Computed values

Q: What does DFT (PBEsol) give for rhombohedral Zr-Nb-Mo compound Zr2NbMo3 (R-3m)?
A: The resistivity at 300 K is 16 μΩ cm.

Q: What does DFT (r2SCAN) give for tetragonal barium gold zinc germanide BaAuZnGe2 (I4mm)?
A: The resistivity at 300 K is 30 μΩ cm.

Q: What does DFT (r2SCAN) give for PtNi3Al4 (Im-3m)?
A: The resistivity at 300 K is 9 μΩ cm.

Task: estimate the DFT (PBEsol) result for tetragonal Y-Ru-Ni compound Y4RuNi3 (P4/mmm).
Answer: resistivity at 300 K 11 μΩ cm

Q: What does DFT (r2SCAN) give for ZrTiZn2Si4 (P4mm)?
A: The resistivity at 300 K is 43 μΩ cm.

Q: What does DFT (PBEsol) give for monoclinic Zr-Ag-Ga compound ZrAgGa (C2/m)?
A: The resistivity at 300 K is 41 μΩ cm.

Q: What does DFT (PBEsol) give for tetragonal Ag-Pt compound Ag3Pt (I4/mmm)?
A: The resistivity at 300 K is 2 μΩ cm.

Task: estimate the DFT (r2SCAN) result for orthorhombic niobium titanium carbide Nb2TiC3 (Immm).
Answer: resistivity at 300 K 20 μΩ cm

Q: What does DFT (PBEsol) give for VMoSi2 (Pmm2)?
A: The resistivity at 300 K is 20 μΩ cm.

Q: What does DFT (r2SCAN) give for HfTa5C6 (P-3m1)?
A: The resistivity at 300 K is 26 μΩ cm.

Task: estimate the DFT (PBEsol) result for tetragonal Sc-Ga compound Sc2Ga (I4/mmm).
Answer: resistivity at 300 K 49 μΩ cm

Q: What does DFT (PBEsol) give for tetragonal calcium rhodium silicide CaRhSi (P4/nmm)?
A: The resistivity at 300 K is 18 μΩ cm.

Task: estimate the DFT (PBEsol) result for hexagonal zirconium zinc phosphide Zr6ZnP2 (P-62m).
Answer: resistivity at 300 K 61 μΩ cm

Q: What does DFT (r2SCAN) give for tetragonal Al1 Ge1 Pt2 Sr1 (I-4m2)?
A: The resistivity at 300 K is 18 μΩ cm.

Q: What does DFT (PBEsol) give for monoclinic Ir-Al compound Ir3Al5 (P2/m)?
A: The resistivity at 300 K is 29 μΩ cm.

Q: What does DFT (r2SCAN) give for CoNiW2P4 (P-3m1)?
A: The resistivity at 300 K is 34 μΩ cm.

Q: What does DFT (r2SCAN) give for tetragonal Mg-Ti-Cu compound Mg2TiCu (I4/mmm)?
A: The resistivity at 300 K is 41 μΩ cm.

Task: estimate the DFT (r2SCAN) result for tetragonal Ru-Pt-Al compound Ru2PtAl3 (P4/mmm).
Answer: resistivity at 300 K 7 μΩ cm

Q: What does DFT (r2SCAN) give for tetragonal Ge2 Hf1 Si2 W1 (P4mm) (on the lattice of NbWGe2Si2)?
A: The resistivity at 300 K is 19 μΩ cm.

Q: What does DFT (PBEsol) give for hexagonal Ru-Cu compound Ru2Cu (P6_3/mmc)?
A: The resistivity at 300 K is 19 μΩ cm.

Q: What does DFT (PBEsol) give for hexagonal magnesium platinum gallium germanide Mg4Pt2GaGe (P-6m2)?
A: The resistivity at 300 K is 10 μΩ cm.

Task: estimate the DFT (PBEsol) result for tetragonal Ta-Pd-Zn compound TaPd2Zn (P4/mmm).
Answer: resistivity at 300 K 11 μΩ cm

Task: estimate the DFT (PBEsol) result for cubic barium magnesium oxide Ba3MgO (Pm-3m).
Answer: resistivity at 300 K 73 μΩ cm

Q: What does DFT (r2SCAN) give for tetragonal Mg-Zr-Au compound MgZr2Au (P4mm)?
A: The resistivity at 300 K is 22 μΩ cm.

Task: estimate the DFT (PBEsol) result for trigonal zirconium titanium hafnium nitride ZrTi4HfN6 (P3m1).
Answer: resistivity at 300 K 19 μΩ cm

Q: What does DFT (PBEsol) give for trigonal titanium molybdenum carbide TiMoC (P31m)?
A: The resistivity at 300 K is 91 μΩ cm.

Q: What does DFT (PBEsol) give for orthorhombic Nb-Ta-Mo compound NbTa2Mo3 (Amm2)?
A: The resistivity at 300 K is 6 μΩ cm.

Q: What does DFT (PBEsol) give for orthorhombic Zr-Rh-Pd-Cu compound ZrRhPdCu (Pmmm)?
A: The resistivity at 300 K is 14 μΩ cm.

Task: estimate the DFT (r2SCAN) result for hexagonal B2 Hf4 In1 P1 (P-6m2) (on the lattice of Nb4InB2P).
Answer: resistivity at 300 K 37 μΩ cm